With DFT-HSE06, we obtain for Sc2MoAl3 (R-3m) a density of states within about 0.4 eV of the Fermi level of 0.516 states/eV per atom. With DFT-HSE06, we obtain for Sc4CoRu3C8 (I-42m) a density of states within about 0.4 eV of the Fermi level of 0.331 states/eV per atom and an energy of mixing from ScRuC2 and ScCoC2 in the P4/nmm structure of 1.521 meV/atom.